PBEsol ΔSCF on r²SCAN+rVV10 geometries predicts that a surface Ni atom (bonded to 4 Si, and to Cl of the adsorbate; 0.2 Å above the adsorbate-free surface's top heavy atom; one of 2 alike) beside intact adsorbed SiCl4 on bare (010) surface of NiSi (space group Pnma, b < a and b < c) (coverage 0.89 per nm²) (remark: its lab check passed, but had no case like this; the thin slab distorts; the surface is metastable, as it has a lower form; at best metastable, as a reacted form is lower) has a ΔE_B(Ni 2p3/2) relative to the substrate line of -0.83 eV.